Computed values

[revPBE] CoNiSi₄(1 0 1) (space group #123), 6.2 Å film (remark: doubtful: it includes the strain energy of another functional's geometry): surface energy = 1.2 J/m²
[LDA] hcp Ru(101̄0), 4.6 Å film: surface energy = 3.4 J/m²
[MACE-MPA-0 (machine-learned potential)] Pt₂InAs(1 0 0) (space group #31), 3.7 Å film: surface energy = 0.6 J/m²
[PBEsol] WP₂(0 1 0) (space group #36), 16.7 Å film: surface energy = 1.7 J/m²
[r2SCAN+D3(BJ)-ATM] ordered ScTa₀.₅Nb₀.₅O₄(0 1 0) (space group #65), 6.9 Å film: surface energy = 0.6 J/m²
[r2SCAN] CoAl₇(1 1 0) (space group #10), 12.1 Å film (remark: doubtful: it includes the strain energy of another functional's geometry): surface energy = 0.9 J/m²
[LDA] ordered Ta₀.₅Nb₀.₅N(1 0 0) (space group #44), 4.4 Å film: surface energy = 3.5 J/m²
[PBEsol] InSn (space group C2/m), (010) surface, 8.2 Å film: surface energy = 0.5 J/m²
[PBEsol] GdB₁₂(0 0 1) (space group #225), 11.2 Å film: surface energy = 3.9 J/m²
[r2SCAN] Li4NH (space group I41/a), (001) surface, 9.8 Å film: surface energy = 0.9 J/m²
[PW91] Cd₂HgS₂Te(112̄0) (space group #156), 4.3 Å film (remark: doubtful: it includes the strain energy of another functional's geometry): surface energy = 0.1 J/m²
[r2SCAN] ordered AlP₀.₆As₀.₄(112̄0) (space group #160), 3.9 Å film (remark: doubtful: it includes the strain energy of another functional's geometry): surface energy = 0.8 J/m²
[MACE-MPA-0 (machine-learned potential)] α-Sr₂VO₄(0 0 1) (space group #139), 12.6 Å film: surface energy = 0.6 J/m²
[PBE] CoPd(101̄0) (space group #166), 5.4 Å film: surface energy = 1.7 J/m²
[PBEsol] L10 NiFe (space group P4/mmm), (101) surface, 6.1 Å film: surface energy = 2.5 J/m²
[PBE] ordered Sc₀.₅In₀.₅N(112̄0) (space group #166), 4.9 Å film (remark: doubtful: it includes the strain energy of another functional's geometry): surface energy = 2.2 J/m²